Calculated properties

* Ni$_{4}$ZnO$_{5}$ (I4/m, no. 87): DFT-r2SCAN atomic volume 9 Å³/atom
* Nb$_{3}$BaO$_{7}$ (I-4m2, no. 119): r2SCAN, from the optical spectrum free-carrier plasma energy 4.35 eV
* sodium thiocarbonate (C2/c, no. 15): DFT-HSE06 calculated minimum vertical gap between the valence and conduction bands 2.57 eV
* Cu$_{2}$LiSi (Fm-3m, no. 225): anisotropic Eliashberg theory in PBEsol superconducting critical temperature T$_{c}$ (anisotropic Migdal–Eliashberg) 0.0 K
* Sc2Re2C3 (C2/m): r2SCAN+rVV10 net transport spin polarization along the majority-spin direction 0.0 %, r.m.s. velocity on the Fermi surface 3.94 10⁵ m/s, minimum plasma energy ħω_p over all directions 2.68 eV, product of bulk resistivity and electron mean free path 18.8 10⁻¹⁶ Ω m², ρ$_{0λ}$ along the optimal transport axis 14.3 10⁻¹⁶ Ω m², ρλ along the worst axis 25.8 10⁻¹⁶ Ω m²
* Th2BrCl3 (P3m1): r2SCAN+rVV10 formation energy from the elements -2.0 eV per atom
* RhZn$_{3}$CuO$_{5}$ (P3m1, no. 156), temperature: 300: Boltzmann equation in PET-MAD, on a structure that the potential relaxed and DFT didn't off-diagonal share of the lattice thermal conductivity at 300 K in an MLIP-based BTE calculation 1 %, τ$_{4ph}$⁻¹/τ$_{tot}$⁻¹ for heat-carrying phonons at T = 300 K (machine-learned potential, Boltzmann equation) 10 %, phonon MFP at 50% of cumulative κ$_{L}$ at 300 K from the Boltzmann transport equation with an MLIP 59.8 nm
* Nb$_{3}$SbS$_{6}$ (P-62m, no. 189): DFT-HSE06 calculated band-gap energy 0.0 eV
* tetragonal BTO: r2SCAN, static, by perturbation theory powder average of the second-order non-linear coefficient d at zero frequency 12.65 pm/V, maximum co-polarised NLO coefficient d in the static limit 15.08 pm/V
* beta-zirconium nitride iodide: r2SCAN+D4 magnetic moment per atom 0.0 Bohr magnetons per atom
* InAuMg (F-43m, no. 216), wavelength: 633, thickness: 10: PBEsol, for the best-conducting or the mean polarisation ħω_p of the lowest plasmon (most conductive polarisation or polarisation average) 2.55 eV
* NaAlVO4F (C2/c): DFT-r2SCAN calculated density 3.33 g/cc, energy above the convex hull of competing phases -32 meV/atom, cohesive energy of the solid 5.64 eV per atom